r²SCAN predicts that tetragonal Sc5Co4Pt (space group P4/mmm, no. 123) has a bulk modulus B of 108 GPa.
r²SCAN predicts that Sc3Zr5 (space group Pmm2) has an average Bader volume per Sc atom of 17.7 Å3 and an average Bader volume per Zr atom of 27.6 Å3.
r²SCAN gives tetragonal MgAgZn2 (space group P4mm, no. 99) a reflectance at 450 nm of 82 %, a reflectance at 550 nm of 81 %, a reflectance at 633 nm of 78 % and a reflectance at 650 nm of 77 %.
r²SCAN predicts that Zr2VAl3 (space group R-3m) has a shortest Al–Al distance of 2.67 angstrom, a minimum vanadium–aluminum bond distance d_min of 2.67 angstrom and a minimum zirconium–aluminum bond distance d_min of 3.10 angstrom.
r2SCAN+rVV10 gives monoclinic LiRhI4 (space group C2/m, no. 12) a m*h,b of 0.40 m0, a hole eff. mass (27° from [101]) of 1.2 m0 and a hole eff. mass (6° from [10−1]) of 4.0 m0.
r2SCAN+U predicts that monoclinic NaCoPO4 (space group P21/c, no. 14) has an elastic stiffness C44 of 27.1 GPa, an elastic stiffness C55 of 23.8 GPa, an elastic stiffness C66 of 15.7 GPa, an elastic stiffness C15 of -2.8 GPa, an elastic stiffness C25 of 3.6 GPa and an elastic stiffness C35 of 0.6 GPa.
r²SCAN gives orthorhombic Pt2P (space group Cmc21, no. 36) a bulk modulus B of 172 GPa.
r²SCAN gives Pr2MoO6 (space group I41/acd) (remark: 4f levels left out) a ΔE_hull of 0.0 meV per atom and a crystallographic density Dx of 5.97 g/cm³.
r²SCAN predicts that tetragonal Zr4CoAg (space group P4/mmm, no. 123) has a maximum sphere-projected spin moment of 1.54 μB.
r²SCAN predicts that MnFeAs (space group P-62m) has an optical dielectric constant (real part, 633 nm) of 1.8 and an imaginary part of the relative permittivity at 633 nm of 17.
r²SCAN gives UNiC2 (space group P4/nmm) a DOS at the Fermi level (SOC included) of 0.29 per eV per atom.
r²SCAN gives orthorhombic Sc6CrRu5 (space group Cmmm, no. 65) an average volume per atom of 16.7 Å^3/atom.